{"compound": "cubic BN", "system": "carbon atom occupying a boron lattice site paired with the nitrogen vacancy (CB–VN), charge +1, spin 1/2, about C3v symmetry, nucleus: B with 4 N at 1.56 Å, 3.7 Å from the atom with the most spin, mean of 3 alike", "method": "HSE", "e²qQ/h for ¹¹B [MHz]": 0.12, "Voronoi spin population of the atom [electrons]": 0.002, "s contribution to the site's PAW-sphere spin magnetisation [electrons]": 0.001, "p-projected spin magnetization within the atom's PAW sphere [electrons]": 0.001}